Compound & Symmetry & System & Functional & Remark & Result \\
\hline
first transition state in the aqueous cleavage of the Si-H bond of SiH2(SiH3)-H (a cluster model of silicon) by F⁻ & - & 3 further explicit waters, etchant at 1 mol/L, associative path; at this point: Si-F forms & ωB97M-V/SMD//B3LYP-D4 & - & Wiberg bond index of the Si–H bond to the leaving group 0.94; IAO charge on the central Si atom 0.48 e; partial charge on the leaving hydrogen from intrinsic atomic orbital analysis -0.16 e; bond order (Wiberg) of the nascent Si–F bond 0.18 \\
rhombohedral perovskite AlLaO3 & - & V_La defect, in its lowest form at each charge & DD-r2SCAN & rough, as the host's stress is far from linear; not checked against measurements & relaxation volume of the defect with charge -2, electron chemical potential at the VBM 0.2 Å3; ΔV_rel (q = -2, EF = EC) 2.9 Å3 \\
N-transfer step from adsorbed NBN to the Ru(0001) surface, NBN* → BN* + N* & - & - & RPBE//rev-vdW-DF2 & not checked against measurements & reaction energy for separately adsorbed reactants and products -0.42 eV \\
reaction between the adsorbates Ti(N(CH3)2)2Cl2 and AlI3 that leaves Ti(N(CH3)2)2Cl and AlClI3 bound to the aluminum-terminated (110) face of Al3Ti & - & - & harmonic transition-state theory on rev-vdW-DF2 & this method missed its lab check on barriers; the program warned about an electronic state; only an estimate, as no saddle converged; further bonds break past the saddle & log10 of the forward rate constant in site⁻¹ s⁻¹ at 200 °C and unit coverages -0.9; log10 of the forward rate constant in site⁻¹ s⁻¹ at 300 °C and unit coverages 1.7; log10 of the forward rate constant in site⁻¹ s⁻¹ at 400 °C and unit coverages 3.5 \\
tetragonal HfGeTe & P4/nmm, #129 & r2SCAN structure & HSE06 + Boltzmann transport with a constant relaxation time & the same calculation in r2SCAN missed its lab check on Hall coefficients for a constant mean free path; so anisotropic that a polycrystal's value can lie far from the mean & ordinary Hall coefficient R0 at 295 K in a weak field parallel to a (negative for electron-like carriers) -1.42 ×10⁻¹⁰ m³/C; ordinary Hall resistivity per unit field ρH/B at 295 K for weak B along c (negative for electron-like conduction) 1.59 ×10⁻¹⁰ m³/C; direction-averaged initial slope dρ_H/dB of the ordinary Hall resistivity at 295 K (negative if electron-like) -0.419 ×10⁻¹⁰ m³/C \\
the gas-phase insertion BCl3 + SiCl2 → BCl2SiCl3 & - & - & CCSD(T)//ωB97X-D3(BJ) & - & enthalpy of reaction at 298 K -145.2 kJ/mol \\
Al2O3 (amorphous) & - & reaction Al-O + H2S → Al-SH + H-O of one molecule with one Al-O bond, at one 1.77 Å bond picked for a low transition state, with the attacked Al bonded to 4 O, and the leaving O to 3 Al at angles of 91° and 138° to the bond & PBE0-D3(BJ) on r2SCAN+rVV10 geometries & not checked against measurements; a learned potential made the glass; the search is unsure in glasses with a metal & encounter complex energy relative to the infinitely separated molecule and glass 0.25 eV \\
cubic BN & F-43m, #216 & F_N defect, neutral, 1e20 defects/cm³ & HSE06 (partly with r2SCAN force constants) + T-matrix and Boltzmann transport & the same calculation in r2SCAN missed its lab check; from a small supercell, whose images affect the defect strongly; rough, as a distortion around the defect is nearly unstable & mean phonon scattering rate at 3 THz due solely to defect-induced IFC changes 1.9 ns⁻¹; mean phonon scattering rate at 4 THz due solely to defect-induced IFC changes 13 ns⁻¹; mean phonon scattering rate at 6 THz due solely to defect-induced IFC changes 270 ns⁻¹; mean phonon scattering rate at 8 THz due solely to defect-induced IFC changes 85 ns⁻¹; mean phonon scattering rate at 12 THz due solely to defect-induced IFC changes 75 ns⁻¹; mean phonon scattering rate at 16 THz due solely to defect-induced IFC changes 140 ns⁻¹ \\